Calculated properties

acetylacetone (enol) adsorbed on bare Mo(110), coverage 0.89 per nm², intact / r2SCAN+rVV10 (remark: this method missed its lab check) / adsorption energy E_ads (negative = exothermic) -2.92 eV
adsorbed BCl3 on bare Co(0001), 1.19 intact molecules per nm² / r2SCAN+rVV10 (remark: this method missed its lab check; at best metastable, as a reacted form is lower in r2SCAN+rVV10) / adsorption energy E_ads (negative = exothermic) -1.45 eV
trisilylamine adsorbed on amorphous Al2O3 with 7.2 OH per nm², 0.90 intact molecules per nm² / HSE06-D3//r2SCAN+rVV10 (remark: not checked against measurements; one small patch, and a learned potential made the glass; the surface is metastable, as it has a lower form) / adsorption energy E_ads (negative = exothermic) -1.03 eV
CH3F adsorbed on N-terminated ε-TaN(10-11) / r2SCAN+rVV10//rev-vdW-DF2 (remark: the same calculation in rev-vdW-DF2 missed its lab check) / E_ads (negative if bound) -1.00 eV / formation energy relative to CH4(g), HF(g) and H2(g) 0.20 eV
CH2NH on the Sc/Si-terminated ScSi(010) surface (c < a < b setting) / rev-vdW-DF2 (remark: this method missed its lab check) / E_ads (negative if bound) -1.75 eV / formation energy relative to CH4(g), NH3(g) and H2(g) 0.66 eV
Rh(211) with adsorbed H2O / r2SCAN+rVV10//rev-vdW-DF2 (remark: the same calculation in rev-vdW-DF2 missed its lab check; the slab's lower magnetic state isn't used) / E_ads (negative if bound) -0.80 eV
RuCp2 adsorbed on fluorinated monoclinic ZrO2(-111), with 18.0 F per nm², 0.75 intact molecules per nm² / HSE06-D3//r2SCAN+rVV10 (remark: not checked against measurements; the surface is metastable, as it has a lower form; a bond of the surface opens) / adsorption energy E_ads (negative = exothermic) -0.91 eV
SiH2Cl2(ads) on Si0.5Ge0.5(100)-(2×1)-H, with two H per dimer, one on each atom, 0.82 intact molecules per nm² / ωB97M-V//r2SCAN+rVV10 (remark: not checked against measurements; one random arrangement of the alloy) / adsorption energy E_ads (negative = exothermic) -0.38 eV
NF3(ads) on surface-fluorinated monoclinic-phase HfO2(-111) with 18.3 F per 100 Å², 0.76 intact molecules per nm² / HSE06-D3//r2SCAN+rVV10 (remark: not checked against measurements; the surface is metastable, as it has a lower form) / adsorption energy E_ads (negative = exothermic) -0.22 eV
SiMe3(NEt2) adsorbed on β-Si3N4(0001) with 6.0 NH2 and 6.0 NH per nm², coverage 0.67 per nm², intact / ωB97M-V//r2SCAN+rVV10 (remark: not checked against measurements) / adsorption energy E_ads (negative = exothermic) -0.68 eV
SiCl4 adsorbed on Si-terminated tetragonal MoSi2(112) precovered with 3.2 CH per nm², lateral cell area: 1.24 nm² / rev-vdW-DF2 (remark: this method missed its lab check on clean surfaces) / E_ads (negative if bound) -0.46 eV / ΔΔE_ads vs. clean surface (positive = weaker binding) -0.06 eV
SiH4 adsorbed on Si-terminated IrSi(011) (axes b < a < c) / r2SCAN+rVV10//rev-vdW-DF2 (remark: the same calculation in rev-vdW-DF2 missed its lab check; some starts fell apart, so it may be short-lived) / E_ads (negative if bound) -0.28 eV
Al(CH3)3 on Al/Sc-terminated Al3Sc(111) with 8.6 preadsorbed Cl atoms/nm², lateral cell area: 1.16 nm² / r2SCAN+rVV10//rev-vdW-DF2 (remark: the same calculation in rev-vdW-DF2 missed its lab check on clean surfaces) / E_ads (negative if bound) -0.60 eV
NEt3 adsorbed on amorphous SiO2 with 4.1 F per nm², 0.69 intact molecules per nm² / RPBE-D3//r2SCAN+rVV10 (remark: not checked against measurements; one small patch, and a learned potential made the glass; the surface is metastable, as it has a lower form) / adsorption energy E_ads (negative = exothermic) -0.53 eV
C2H6 bound to hydroxylated bixbyite-phase Y2O3(111), areal density of bridging OH 3.1/nm², 0.52 intact molecules per nm² / HSE06-D3//r2SCAN+rVV10 (remark: not checked against measurements) / adsorption energy E_ads (negative = exothermic) -0.47 eV
RuCl2(CO)3 adsorbed on Ru(0001) / rev-vdW-DF2 (remark: this method missed its lab check; some starts fell apart, so it may be short-lived) / E_ads (negative if bound) -4.84 eV / formation energy with Ru(s), CH4(g), H2O(g), HCl(g) and H2(g) as reference species 1.19 eV
CH2NH(ads) on NbSi2(10-12) with Si termination / rev-vdW-DF2 (remark: this method missed its lab check) / E_ads (negative if bound) -1.92 eV / formation energy relative to CH4(g), NH3(g) and H2(g) 0.49 eV
CH3F/C49-TiSi2(021) (Si-terminated, a < c < b) / RPBE//rev-vdW-DF2 (remark: the same calculation in rev-vdW-DF2 missed its lab check) / E_ads (negative if bound) 0.05 eV / formation energy relative to CH4(g), HF(g) and H2(g) 1.25 eV
HNMe2 adsorbed on 4H-SiC(0001), with one H on each top Si atom, coverage 1.02 per nm², intact / r2SCAN+rVV10 (remark: not checked against measurements) / adsorption energy E_ads (negative = exothermic) -0.25 eV
C2H6 adsorbed on Ge(100)-(2×1), with one Cl on each dimer atom, coverage 0.78 per nm², intact / ωB97M-V//r2SCAN+rVV10 (remark: not checked against measurements) / adsorption energy E_ads (negative = exothermic) -0.18 eV
SiF2(ads) on TaSi2(10-12) with Si termination / optB88-vdW//rev-vdW-DF2 (remark: the same calculation in rev-vdW-DF2 missed its lab check) / E_ads (negative if bound) -1.70 eV / formation energy relative to HF(g), SiH4(g) and H2(g) -2.89 eV
SiH2(NEt2)2 adsorbed on bare Si(100), with buckled dimers (p(2×2)), 0.42 intact molecules per nm² / r2SCAN+rVV10 (remark: this method missed its lab check; partly dissociated, with a bond stretched by over 18%; at best metastable, as a reacted form is lower in r2SCAN+rVV10) / adsorption energy E_ads (negative = exothermic) -2.66 eV
AlMe2Cl adsorbed on bare rutile GeO2(110), 0.93 intact molecules per nm² / r2SCAN+rVV10 (remark: not checked against measurements; depends on the slab's thickness; counts from the monomer, though the vapour can be largely dimers; at best metastable, as a reacted form is lower in r2SCAN+rVV10) / adsorption energy E_ads (negative = exothermic) -2.38 eV
HCl adsorbed on fluorinated MgO(111), with 13.1 bridging F per nm², 1.09 intact molecules per nm² / rev-vdW-DF2//r2SCAN+rVV10 (remark: not checked against measurements) / adsorption energy E_ads (negative = exothermic) -0.12 eV